Calculations on the dissociation of adsorbed Rh(CH<sub>2</sub>CHCH) into adsorbed Rh and adsorbed CH<sub>2</sub>CHCH on the mixed Al/Rh-terminated RhAl(110) surface with optB88-vdW//rev-vdW-DF2 (remark: this method puts whole depositions too far uphill) yield an energy of reaction with all species adsorbed separately of 0.64 eV. Calculations on a C atom (bonded to 3 H and In; one of 3 alike) of intact adsorbed InMe3 on (111) surface of TiN with a full oxygen overlayer where the next nitrogen layer would lie and hydrogen on every third oxygen atom (coverage 1.08 × 10¹⁴ cm⁻²) with r2SCAN on r2SCAN+rVV10 geometries (remark: an idealized termination) yield a C Bader charge (ground state) of -0.43 e. Calculations on S on O's site in alpha-Al2O3 (R-3c) with r2SCAN meta-GGA yield a nearest-neighbour distance d<sub>NN</sub> of S (neighbour: O), charge +4 of 1.61 angstrom, a Δr(S) from the lattice site, q = +4 of 1.26 angstrom, a nearest-neighbour distance d<sub>NN</sub> of S (neighbour: O), charge +2 of 1.74 angstrom and a Δr(S) from the lattice site, q = +2 of 0.41 angstrom. Calculations on Ru migration by the interstitial mechanism in NbN (P-6m2) with r2SCAN meta-GGA (remark: not checked against measurements) yield a migration barrier within the (001) plane of 1.74 eV, an E<sub>m</sub> (3D) of 2.40 eV and a formation energy of the highest transition state for Ru migration, referenced to bulk Ru of 12.22 eV. Calculations on the fcc Cu(111) / about 10 Å of melt-quenched Ti2ON / fcc Cu(111) junction (the lowest in energy of 3 small samples, listed from the bottom up, close-packed rows parallel, the two leads aligned) with RPBE (remark: the same calculation in r2SCAN missed its lab check; a learned potential made the glass) yield a W<sub>sep</sub>,rigid at the weakest cut of 2.09 J/m^2, a relaxed separation work at the cut weakest under rigid separation of 1.22 J/m^2, a rigid work of adhesion of the bottom Cu/Ti<sub>2</sub>ON interface of 2.09 J/m^2 and a rigid W<sub>sep</sub> at the Ti<sub>2</sub>ON/upper Cu interface of 2.15 J/m^2. With PBEsol on HSE06 geometries, we obtain for the complex formed by an O interstitial and an Al substitutional on Si in 4H-silicon carbide (4H polytype, charge 0, spin 1/2, on the quasi-cubic site of Si, about Cs symmetry, nucleus: Si with 1 O at 1.67 Å and 3 C at 1.83 to 1.85 Å, 2.63 Å from the atom with the most spin) a net unpaired spin inside the atomic Voronoi polyhedron of 0.015 electrons. Calculations on the conversion of adsorbed IrCl(CO)₃ and adsorbed AlCl₂ into adsorbed Ir(CO)₃ and adsorbed AlCl₃ on Al/Ir-terminated IrAl(110) with optB88-vdW//rev-vdW-DF2 (remark: this method puts whole depositions too far uphill) yield an energy of reaction with all species adsorbed separately of -0.63 eV. With ωB97M-V//ωB97X-D3(BJ), we obtain for the gas-phase dissociative ionization e⁻ + SnF(NH2)3 → SnF(NH2)2 + NH2⁺ + 2 e⁻ (remark: not checked against measurements) a thermodynamic energy threshold E<sub>thr</sub> at 0 K of 14.23 eV. Calculations on CsCl-type AlSc with HSE06 hybrid DFT (remark: not checked against measurements) yield a total Fermi surface area, summed over both spins of 15.6 Å⁻², an average Fermi velocity of 6.47 ×10⁵ m/s and a Fermi-level DOS per atom of 0.295 states/(eV atom). Calculations on thermal ALD of Mo on Mo(110) from MoCl4, then Si2H6 (doses: 10 Pa for 2 s then 100 Pa for 10 s, with 5 s purges) with a mean-field microkinetic model on rev-vdW-DF2 (worse than guessing on published processes) (remark: this model missed its lab check; some by-products' volatility is assumed; self-limited growth) yield a net GPC (Mo, 400 °C) of 7.2 atoms/nm². With HISS, we obtain for a Si dangling bond (backed by one Ge, one O and one Si) near the interface of HfO2/SiO2 on Si0.5Ge0.5(001) strained to Si (0.7 Å into the Si0.5Ge0.5 from interface 1, the upper (001) face of Si0.5Ge0.5 against SiO2, total charge 0, reaction: Si• + H2O → Si-OH + H) (remark: one path at one site in one model; the molecule starts bonded to another atom; the released atom ends up bonded, not free; not checked against measurements) an initial-state energy, E<sub>IS</sub>, with the lone neutral dangling bond and H<sub>2</sub>O in the gas phase as the energy zero of -1.59 eV. Calculations on H atom transfer from adsorbed AlH(CH<sub>3</sub>)<sub>2</sub>F to the Al-terminated Al<sub>3</sub>Ti(110) surface, leaving Al(CH<sub>3</sub>)<sub>2</sub>F* with harmonic transition-state theory on optB88-vdW//rev-vdW-DF2 (remark: the same calculation in rev-vdW-DF2 missed its lab check on barriers) yield a log10 k<sub>f</sub>(200 °C) in s⁻¹ of 9.7, a log10 k<sub>f</sub>(300 °C) in s⁻¹ of 10.1, a log10 k<sub>f</sub>(400 °C) in s⁻¹ of 10.3 and a log10 k<sub>b</sub> (s⁻¹ per site, unit coverages) at 300 °C of 11.6.